Simulation summary

[DFT (PBEsol)] H-saturated Si(100)-2×1 (two H per dimer, one on each Si), band of the antisymmetric Si-Cl stretch of Cl bonded to Si (2 modes per cell) at the reacting site after the step Si-H* + SiCl4 → Si-SiCl3* + HCl, 1.2 nm² surface cell (remark: not checked against measurements; the product may have lower forms): out-of-plane IR intensity per cell = 3.8 km/mol
[DFT (PBEsol)] hydroxylated (-111) surface of monoclinic HfO2 with 2.3 terminal OH/nm² and 2.3 bridging OH/nm², band of the torsion of OH bonded to Hf (mixed with the motion of the slab's own bonds; one mode per cell) at the reacting site before the step O-H* + WF6 → O-WF5* + HF, 1.3 nm² surface cell (remark: not checked against measurements; less sure, as it couples to atoms that were held): out-of-plane IR intensity per cell = 29 km/mol
[DFT (PBEsol)] β-Si3N4(0001) covered with NH2 (6.0 nm⁻²) and NH (6.0 nm⁻²), band of the antisymmetric C-H stretch of CH3 bonded to O (5 modes per cell) at the reacting site after the step N-H* + Hf(OMe)4 → N-Hf(OMe)3* + MeOH, 1.5 nm² surface cell (remark: not checked against measurements; the product may have lower forms; rough, from few k-points): IIR per cell (in-plane, x + y) = 220 km/mol
[rev-vdW-DF2] a-SiO2 terminated by OH at an areal density of 4.1 nm⁻², band of the twist of CH2 bonded to C and Si (mixed with the rock of CH3 bonded to C; the lower in wavenumber of 2 such; one mode per cell) at the reacting site after the step O-H* + Si(nPr)(OMe)3 → O-Si(nPr)(OMe)2* + MeOH, 1.5 nm² surface cell (remark: not checked against measurements; one small patch, and a learned potential made the glass; the product may have lower forms): out-of-plane IR intensity per cell = 1.3 km/mol
[r²SCAN+rVV10] hydroxylated α-Al2O3(0001), with 15.3 bridging OH per nm², band of the Mo-Cl stretch of Cl bonded to Mo (2 modes per cell) at the reacting site after the step O-H* + MoCl5 → O-MoCl4* + HCl, 1.4 nm² cell (remark: not checked against measurements; the product may have lower forms; less sure, as it couples to atoms that were held): out-of-plane IR intensity per cell = 24 km/mol
[DFT (PBEsol)] Ge(100)-(2×1), with one OH and one H on each dimer, and every OH on the same side of the row, band of the Ge-O stretch of O bonded to Ge and Hf (mixed with the Hf-O stretch of O bonded to Ge and Hf; motion of the slab's own bonds; the lower in wavenumber of 2 such; one mode per cell) at the reacting site after the step O-H* + Hf(NMe2)4 → O-Hf(NMe2)3* + HNMe2, 1.3 nm² cell (remark: not checked against measurements; the product may have lower forms): out-of-plane IR intensity per cell = 0.3 km/mol
[r²SCAN+rVV10] bare AlN(10-10), band of the rock of CH3 bonded to Si (the highest in wavenumber of 3 such; one mode per cell) at the reacting site after the step SiMe3(NMe2) → SiMe3* + NMe2*, 0.9 nm² surface cell (remark: not checked against measurements; the product may have lower forms): out-of-plane IR intensity per cell = 68 km/mol
[DFT (PBEsol)] Co(0001), with a full layer of H in fcc hollows, band of the in-plane vibration of H bonded to three Co (the 3rd highest in wavenumber of 4 such; one mode per cell), 0.8 nm² surface cell (remark: not checked against measurements): out-of-plane IR intensity per cell = 0.0 km/mol
[DFT (PBEsol)] H-saturated Si0.5Ge0.5(100)-(2×1) with one H per dimerized surface atom, band of the umbrella of CH3 bonded to Si (3 modes per cell) at the reacting site after the step Si-H* + SiMe3(NMe2) → Si-SiMe3* + HNMe2, 1.2 nm² surface cell (remark: not checked against measurements; one random arrangement of the alloy; the product may have lower forms): out-of-plane IR intensity per cell = 4.4 km/mol
[r²SCAN+rVV10] clean Si0.75Ge0.25(001)-2×1, band of the symmetric Ge-H stretch of GeH3 bonded to Si (one mode per cell) at the reacting site after the step GeH4(g) → GeH3* + H* (at the two atoms of one dimer (bare Si and bare Si)), 2.4 nm² surface cell (remark: not checked against measurements; this method's intensities are noisy on Si and Ge, and weak ones by twofold or more; the product may have lower forms): out-of-plane IR intensity per cell = 6.5 km/mol